Simulation summary

| Formula | Space group | Theory | Result |
|---|---|---|---|
| MnFe₂PtN | P4/mmm, #123 | r²SCAN | resistivity × MFP, worst axis 16.1 ×10⁻¹⁶ Ω m²; current spin polarization 7 % |
| SrCd₂O₃ | Immm, #71 | HSE06 | computed Eg 1.99 eV |
| SrMg₉Ga₂ | I4₁/amd, #141 | r²SCAN | Sr 4d contribution to N(EF) in states per eV per Sr atom 0.97; Ga 4s contribution to N(EF) in states per eV per Ga atom 0.11; Ga 4p contribution to N(EF) in states per eV per Ga atom 0.37 |
| C14H19N3 | P21 | r2SCAN+rVV10 shifted to the HSE06 gap | absorption threshold for vertical transitions at α = 1 μm⁻¹ 4.69 eV; computed absorption onset energy minus bandgap 0.39 eV; absorption threshold for vertical transitions at α = 10 μm⁻¹ 5.77 eV; direct absorption coefficient at 589 nm 0.00 per μm; ideal solar conversion efficiency of a 0.5 micron thick PV cell without phonon-assisted absorption 0.0 % |
| SrAsS3 | P21/c | r2SCAN+rVV10 | K/G 1.98; compressional wave velocity 4.01 km s⁻¹; S-wave velocity VS 2.21 km s⁻¹; average elastic wave velocity vm 2.46 km s⁻¹; Debye temperature (ΘD) 251 K; κL,min 0.55 W/(m K) |
| Y₃Sc₃NiTe₂ | P6̄2m, #189 | r²SCAN | ρ 5.44 g/cc |
| Y₂AgAl | Fm3̄m, #225 | r²SCAN | bare intraband plasma frequency ħω_p 3.05 eV; lowest plasmon energy 5.03 eV; plasmonic quality factor −ε1/ε2 at 633 nm 0.11; solar-weighted absorptance of an optically thick sample 48 %; visible transmittance T_vis at a film thickness of 10 nm 32 %; average interband ε₂ between 800 and 2500 nm 29 |
| ZnFeI₄ | I4̄, #82 | r2SCAN+U+rVV10 | CBM effective mass 24.00 m0 |
| Sc₄RuCu₂In | R3̄m, #166 | r²SCAN | position of the reflectivity dip 700 nm; R at the reflectance dip 41 % |
| Sc₆C₂O₃N | C2/m, #12 | r²SCAN | N 2p orbital occupancy per atom 4.3; occupied N 2p band center relative to the Fermi level -4.10 eV |
| WRuIr₆ | P4/mmm, #123 | r²SCAN | E_f -0.15 eV atom⁻¹ |
| SrLaMg₄Pt₂ | Amm2, #38 | r²SCAN | computed Eg 0.00 eV |
| LiI | P6₃/mmc, #194 | r2SCAN+rVV10 | effective mass of electrons in the (001) plane 0.53 m0; electron mass parallel to the c-axis 0.36 m0 |
| wurtz-stannite Li₂CdSiS₄ | - | r²SCAN | Cd 4d orbital occupancy per atom 10; occupied Cd 4d band centre relative to the VBM -7.38 eV; Si 3p orbital occupancy per atom 2.2; S 3p orbital occupancy per atom 5.0; occupied S 3p band centre relative to the VBM -1.79 eV |
| ScRh2PdB | P4/mmm | r²SCAN | first-neighbor distance r(Pd–B) 2.06 Å; first-neighbor distance r(Rh–B) 2.06 Å; first-neighbor distance r(Sc–Pd) 2.91 Å |
| SrScGe | P4/nmm, #129 | r²SCAN | atomic volume 27.5 Å3/atom |